First-principles data

compound  case  functional  remark  result
bare Cu2O(111)  surface Cu atom (bonded to O, and to Cl of the adsorbate; 0.6 Å below the adsorbate-free surface's top heavy atom) beside reacted SiH2Cl2 (split into ClH2Si (on Cu and O) and Cl (on Cu)), coverage 0.81 per nm²  PBEsol ΔSCF on r²SCAN+rVV10 geometries  its lab check passed, but had no case like this; another termination may be more stable; the surface is metastable, as it has a lower form; includes a rearrangement of the slab; other products may be lower; less sure for a transition metal in a compound  core-level Cu 2p3/2 binding-energy shift (relative to the substrate's own line) 0.33 eV
Si(100)-2×1 surface saturated with H–Si–Si–OH dimers, all oriented the same way within a row  C atom (in C4H12NSi; bonded to 3 H and C; one of 2 alike) of the adsorbed product of the step O-H* + SiH2(NEt2)2 → O-SiH2(NEt2)* + HNEt2, at a coverage of 0.85/nm²  PBEsol ΔSCF on r²SCAN+rVV10 geometries  not checked against measurements; the surface is metastable, as it has a lower form; the product may have lower forms  core-level C 1s binding-energy shift (relative to C bonded to 3 H and C in gaseous SiH2(NEt2)2) -0.53 eV
SnSSe (Se-Sn-S from the bottom) on SnSe2 bilayer midway between AbC AbC and AbC BcA stacking  anion positions in capital letters, lowest plane first, strained to remove the lattice mismatch  optB86b-vdW  not checked against measurements; sensitive to the choice of valence shells  energy relative to AbC AbC stacking 30.92 meV per unit cell; interlayer spacing between the facing atomic planes 3.176 Å
bare Mo(110) surface  Cl atom (bonded to 3 Mo of the surface; one of 3 alike) of reacted SiMeCl3 (split into CH3Si (on Mo) and 3 × Cl (on Mo)), at a coverage of 0.89/nm²  r²SCAN ΔSCF on r²SCAN+rVV10 geometries  not checked against measurements; other products may be lower  core-level Cl 2p3/2 binding-energy shift (relative to Cl bonded to Si in gaseous SiMeCl3, after adding the adsorbate-free surface's work function) -2.17 eV; initial-state part of the Cl 2p3/2 shift (relative to Cl bonded to Si in gaseous SiMeCl3, after adding the adsorbate-free surface's work function) 1.09 eV; final-state (screening) part of the Cl 2p3/2 shift (relative to Cl bonded to Si in gaseous SiMeCl3, after adding the adsorbate-free surface's work function) -3.26 eV
amorphous In-Ga-Zn oxide (In:Ga:Zn = 1:4:1)  Ga atom (bonded to 5 O; 2.55 Å from the defect) at interstitial H (charge -1; as a hydroxyl; nearest metals Ga at 2.3 Å, Ga at 2.5 Å, Ga at 2.5 Å, Ga at 2.6 Å and Ga at 2.7 Å)  r²SCAN  not checked against measurements; a learned potential made the glass; it may ionize in a larger cell; metals trap two of the electrons, and in HSE06 such forms are almost never as stable as charge +1; without the cell's charged background, about 0.2 eV higher per unit of positive charge; with the core hole its sign may differ  initial-state Ga 1s binding-energy shift (relative to its element's mean in the defect-free film) 0.33 eV; initial-state Ga 1s binding-energy shift (relative to the same atom without the defect) 0.17 eV
(110) surface of diamond covered with hydrogen except at the reaction site  reaction PH3(g) → PH2* + H* (dissociative adsorption) at two bonded surface atoms (bare C and bare C), 1.07 nm² surface cell  r²SCAN+rVV10  this method missed its lab check on barriers  activation barrier (from the adsorbed state) 0.24 eV; transition-state energy (relative to the separated reactants) -0.02 eV; reverse barrier 2.33 eV; overall barrier (largest rise from any state to a later one) 0.24 eV
gaseous InMe2(CF3)  name: dimethyl(trifluoromethyl)indium  G0W0@ωB97X-D3(BJ)//ωB97X-D3(BJ)  not checked against measurements  binding energy of occupied level 8 (counted from the highest, with levels of like energy grouped) 16.0 eV; binding energy of occupied level 9 (counted from the highest, with levels of like energy grouped) 18.2 eV; binding energy of occupied level 10 (counted from the highest, with levels of like energy grouped) 19.0 eV; binding energy of occupied level 11 (counted from the highest, with levels of like energy grouped) 22.0 eV; binding energy of occupied level 12 (counted from the highest, with levels of like energy grouped) 22.2 eV; binding energy of occupied level 13 (counted from the highest, with levels of like energy grouped) 22.2 eV
amorphous In-Ga-Zn oxide (In:Ga:Zn = 1:2:1)  O atom (bonded to 2 Ga and 1 Zn; 3.23 Å from the defect) at an O vacancy (charge +2; the missing O was bonded to 2 Ga and 1 Zn; nearest metals Ga at 2.5 Å, Zn at 2.7 Å, Ga at 2.7 Å, Ga at 2.9 Å and Ga at 3.1 Å)  r²SCAN  such values missed their lab check; a learned potential made the glass  quadrupole coupling C_Q of ¹⁷O 5.50 MHz; field-gradient asymmetry η 0.65